Computed values

- monoclinic Gd$_2$V$_2$O$_2$Se$_3$ (C2/m), (10$\bar{1}$) surface, alternative slab cut: DFT-r2SCAN surface energy per unit area 1.0 J m-2
- rhombohedral Cs$_2$NaLi$_3$Bi$_2$ intermetallic (R3m): r2SCAN+rVV10 formation energy per atom -0.5 eV per atom
- hexagonal potassium niobium selenide (KNbSe$_2$) (P6$_3$/mmc), start: r²SCAN: GW (G0W0 from r2SCAN) calculated E$_{gap}$ 1.1 eV
- PbCrO4 (I41/a): r2SCAN+U formation energy per atom -1.7 eV per atom [experiment: PbCrO4 (P21/c): formation enthalpy -225.2 kcal/mol (single crystal, 298 K)]
- orthorhombic Y$_7$NiPd$_2$ intermetallic (Cmc2$_1$): DFT-r2SCAN maximum on-site magnetic moment 0.19 μ_B, spontaneous magnetization 0.10 T, absolute spin polarisation at the Fermi level 22 %
- tetragonal barium yttrium scandium sulfide (BaY$_2$Sc$_{29}$S$_{32}$) (P4/mmm): DFT-r2SCAN calculated E$_{gap}$ 0.0 eV
- trigonal Mg$_2$(O$_2$)Cl$_2$ (P$\bar{3}$m1): r2SCAN+rVV10 calculated E$_{gap}$ 4.3 eV
- tetragonal SiC (P4$_2$/mnm): a calculation of effective masses (r2SCAN on HSE06's structure, without spin-orbit coupling) splitting between the spin-up and spin-down conduction band minima 0.00 eV, energy separation to the next conduction band at the CBM 3.17 eV, smallest energy separation to the next band among states near the valence band maximum 0.00 eV, effective hole mass m$_h$* along the direction of smallest mass 0.47 m_0, effective hole mass m$_h$* along the direction of largest mass 1.75 m_0, abs(E$_v$↑ − E$_v$↓) 0.00 eV [experiment: SiC (α, hexagonal, P63mc): hole mass 1 m_e]
- ZrAgH (P4/nmm), (103) surface: DFT-r2SCAN workfunction 3.9 eV
- tetragonal barium niobium oxide (BaNb$_2$O$_6$) (P4): derived from the study of a defect (r2SCAN, against HSE06's band edges), and from the study of self-trapping (r2SCAN, with the carrier's self-interaction removed) hole-to-proton replacement energy -1.96 eV
- BaPaTaO6 (Pna21): DFT-r2SCAN G 52 GPa, tensile modulus 135 GPa
- tetragonal titanium palladium telluride (TiPd$_5$Te) (P4/mmm): DFT-r2SCAN formation energy per atom -0.5 eV per atom
- cubic molybdenum technetium oxide (MoTcO$_6$) (Fm$\bar{3}$m): DFT-r2SCAN density ρ 4.53 g/cc, decomposition energy (negative if stable) 62 meV per atom, cohesive energy per atom 5.32 eV per atom, density of states at the Fermi level 0.17 per eV per atom
- tetragonal CsPr$_3$Ru$_4$Ir$_4$Sn$_2$Si$_6$ (P$\bar{4}$m2): DFT-r2SCAN (remark: 4f levels left out) calculated E$_{gap}$ 0.0 eV
- rhombohedral strontium silver iridium oxide (Sr$_9$Ag$_3$Ir$_8$O$_{36}$) (R3): DFT-r2SCAN calculated lowest direct bandgap 0.59 eV
- monoclinic TiO(SO$_4$) (C2/c): DFT-r2SCAN G 48 GPa, tensile modulus 117 GPa
- Sr3AlN3 (P21/c): DFT-HSE06 calculated lowest direct bandgap 3.08 eV, calculated energy gap including spin-orbit interaction 2.92 eV
- beta-PbO$_2$, (110) surface: DFT-r2SCAN surface energy per unit area 0.8 J m-2
- Pd19Ga2Te30Br6 (P-1): r2SCAN+rVV10 exfoliation energy (E$_{exf}$) 14.1 meV/Å²
- orthorhombic strontium nickel iridium arsenide (Sr$_3$Ni$_4$Ir$_2$As$_6$) (Immm): DFT-r2SCAN formation energy per atom -0.7 eV per atom
- tetragonal cadmium zinc beryllium telluride (CdZn$_2$BeTe$_4$) (P$\bar{4}$2m): r2SCAN+rVV10 G 24 GPa, tensile modulus 61 GPa
- triclinic Ni$_3$Pd$_2$Au intermetallic (P$\bar{1}$): DFT-r2SCAN volume per atom 13 Å³/atom
- tetragonal BeHgSi$_2$As$_4$ (I$\bar{4}$), H$_{i}$: r2SCAN+rVV10, against HSE06's band edges donor level below the CBM 0.95 eV, acceptor CTL w.r.t. VBM 0.73 eV, trap depth of the deepest defect level, relative to the nearest band edge 0.73 eV, H⁺ interstitial formation energy at the valence band edge 1.11 eV
- orthorhombic BeSi$_3$O$_7$ (Aem2): DFT-HSE06 volume per atom 12 Å³/atom
- rhombohedral sodium lutetium copper selenide (NaLu$_2$CuSe$_4$) (R3m), (11$\bar{2}$0) surface: r2SCAN+rVV10 surface energy per unit area 0.9 J m-2
- triclinic Ba$_2$CmMoO$_6$ (P$\bar{1}$): r2SCAN+U calculated E$_{gap}$ 0.9 eV
- orthorhombic Sr$_2$SiO$_4$ (Pnma): DFT-r2SCAN formation energy per atom -3.2 eV per atom [experiment: formation enthalpy -2305 kJ/mol, or -3.413 eV/atom (orthorhombic, 298 K)]
- cubic ordered Mg$_{0.75}$Cd$_{0.25}$S (P$\bar{4}$3m): r2SCANh formation energy per atom -1.5 eV per atom
- monoclinic Rb$_4$SrGd$_2$ThO$_8$ (C2/m): r2SCAN+U ΔSCF, scaled to measurement estimated position of the lowest-energy 4f–5d absorption of trivalent cerium 2.37 eV
- tetragonal barium zirconium oxide (Ba$_4$Zr$_4$O$_{11}$) (P4/mmm): DFT-r2SCAN formation energy per atom -3.4 eV per atom
- triclinic bismuth copper fluoride (BiCuF$_8$) (P$\bar{1}$): HSE06+D3 magnetization M 0.0 μ_B/atom
- cubic scandium titanium tungsten carbide (Sc$_6$Ti$_{20}$WC$_{26}$) (Fm$\bar{3}$m), Va$_{C}$ (q = 0): DFT-r2SCAN neutral vacancy formation energy E$_f$ for the highest-electronegativity element 0.60 eV, total magnetic moment change ΔM upon vacancy formation -0.01 μ_B